{"formula": "AcGe3", "sg": "P6_3/mmc", "xc": "r²SCAN", "volume [Å3/atom]": 23.6}